{"formula": "orthorhombic ordered CsK₀.₅Rb₀.₅Se₀.₇₅S₀.₂₅", "sg": "Fmm2", "xc": "r2SCAN", "energy of formation [eV/atom]": -1.2}
{"formula": "BaSr2O3", "sg": "Cmcm", "xc": "r²SCAN+D3(BJ)", "volume [Å³/atom]": 18}
{"formula": "monoclinic silicon dioxide (SiO₂)", "sg": "P2₁/c", "case": "+0.75% (100) biaxial strain", "measured": "unstrained SiO2 (amorphous): electronic permittivity 2.25; unstrained SiO2 (quartz, P3121): refractive index 1.544 (at 589 nm, birefringent)", "xc": "r2SCAN", "lowest optical phonon at the zone centre (negative if imaginary) [cm⁻¹]": 24.43, "mean electronic relative permittivity": 2.163, "long-wavelength refractive index (mean over directions)": 1.471}
{"formula": "tetragonal WIr₂Ga", "sg": "P4/mmm", "xc": "PBEsol", "elastic constant C13 [GPa]": 215.6, "elastic constant C33 [GPa]": 365.4, "elastic constant C44 [GPa]": 131.5, "Drude plasma energy (mean over directions) [eV]": 6.191, "Drude plasma energy (in the basal plane) [eV]": 6.119, "Drude plasma energy (along c) [eV]": 6.331}
{"formula": "trigonal KRhTe₂", "sg": "P3̄m1", "xc": "r2SCAN", "lowest optical phonon at the zone centre (negative if imaginary) [cm⁻¹]": 92.47, "mean lattice thermal conductivity at 300 K [W/(m K)]": 5.008, "lattice thermal conductivity across the c axis at 300 K [W/(m K)]": 6.449, "lattice thermal conductivity along the c axis at 300 K [W/(m K)]": 2.126, "mean lattice thermal conductivity at 300 K with a single isotope of each element [W/(m K)]": 5.105}
{"formula": "tetragonal MnOsAl", "sg": "P4/nmm", "case": "uniaxial strain ∥ [100]: +2%", "xc": "N12-SX", "computed band gap [eV]": 0.0}
{"formula": "orthorhombic TaRh₂", "sg": "Cmcm", "case": "-2.4% (010) biaxial strain", "xc": "r²SCAN+SOC", "density of states within about 0.2 eV of the Fermi level [states/eV per atom]": 0.645, "energy relative to the unstrained cell [meV/atom]": 21.77, "mean in-plane stress, positive in tension [GPa]": -9.853}
{"formula": "tetragonal Ti₂MnFeRu₄", "sg": "I4/mmm", "xc": "PET-OMat-S (machine-learned potential)", "elastic constant C44 [GPa]": 109.5, "Poisson's ratio (Hill average)": 0.300, "longitudinal speed of sound in a polycrystal [km/s]": 6.008, "transverse speed of sound in a polycrystal [km/s]": 3.212, "elastic Debye temperature [K]": 444.1}